DFT results

PBEsol gives orthorhombic Y4GaAs5 (space group Imm2, #44) (remark: without LO-TO splitting) a highest-frequency Γ mode without LO–TO splitting of 229 cm-1.